* the reaction RuCl2(CO)3* → RuCl2(CO)2* + CO* on Al-terminated RuAl(100) precovered with 13.0 H per nm², 1.07 nm² cell: rev-vdW-DF2 (remark: this method missed its lab check on clean surfaces' barriers; the layer rearranges into a higher form than its reference, and a lower one may exist; it may split as it lands; the barrier may be too high, as the path starts above the reactants' lowest state) energy barrier for the surface reaction from the adsorbed initial state 0.72 eV
* TMEDA* → CH3N(CH2)CH2CH2N(CH3)CH3* + H* on CoSi2(110) with Co/Si termination, tmeda: tetramethylethylenediamine: r2SCAN+rVV10//rev-vdW-DF2 (remark: the same calculation in rev-vdW-DF2 missed its lab check) energy barrier for the surface reaction from the adsorbed initial state 0.99 eV, apparent activation barrier, referenced to the gas-phase reactant -0.72 eV